DFT results

With DD-RSH-CAM, we obtain for LiErO2 (space group I41/amd) (remark: 4f levels left out) a computed bandgap difference (lowest direct − fundamental, DD-RSH-CAM) of 0.03 eV. Calculations on Ba2NiRuTe6 (space group P21/c) with r²SCAN yield a net magnetization of 0.00 μB per atom. With r²SCAN+U, we obtain for MnFe6In3GaTiO18 (space group #143) an energy gain of the lowest magnetic state found (collinear or noncollinear) over the trial's own order of 0.0 meV per magnetic atom, a noncollinear stabilization energy with the crystal structure held fixed of 0.0 meV per magnetic atom, an E(lowest collinear) − E(noncollinear) of 0.0 meV per magnetic atom, an energy gain of noncoplanar order over the lowest coplanar or collinear state of 0.0 meV per magnetic atom, an EFM − E_min (minimum over collinear and non-collinear orders) of 166 meV per magnetic atom and a net magnetization after relaxing the spin orientations of 0.18 T. With r²SCAN+rVV10, we obtain for WBi (space group #164) a D_calc of 12.68 g/cc, a signed distance to the hull of all other phases (positive above) of 51 meV per atom, an E_coh of 5.42 eV/atom and a density of states at the Fermi level of 0.27 per eV per atom. With r²SCANh, we obtain for SrFe4V2O12 (space group #160) a net magnetization of 0.00 μB per atom. Calculations on B2S3 (space group #1) with r²SCAN yield a net magnetization of 0.00 μB per atom. With r²SCAN, we obtain for Co3MoN4 (space group I-42m) an average volume per atom of 10.9 Å³/atom. Calculations on Ru3O4 (space group C2/m) with r²SCAN yield an average volume per atom of 10.8 Å³/atom. Calculations on SrPb3OSe3 (space group #123) with HSE06 with spin-orbit coupling yield a HSE06+SOC band gap of 0.00 eV and an E_inv (HSE06, negative for inverted bands) of -0.31 eV. With HSE06, we obtain for Cd3BeTe4 (space group #36) a computed band gap of 1.98 eV. With r²SCAN, we obtain for VWSn2 (space group P-3m1) (remark: the magnetic order is undecided) a net magnetization of 0.01 μB per atom. Calculations on AuSbS3 (space group #2) with r²SCAN+rVV10 yield a heat of formation of -0.08 eV/atom. With r²SCAN+U+rVV10, we obtain for CuFeGaRhO5 (space group Cmc21) a D_calc of 6.85 g/cc and a signed distance to the hull of all other phases (positive above) of 146 meV per atom. Calculations on Pd3Se4 (space group Fd-3m) with r²SCAN yield a net magnetization of 0.00 μB per atom. With r²SCAN+rVV10, we obtain for NiMo3Te4 (space group #1) a net magnetization of 0.00 μB per atom. With r²SCAN, we obtain for Ti3Ag2Ge3 (space group #123) a heat of formation of -0.16 eV/atom.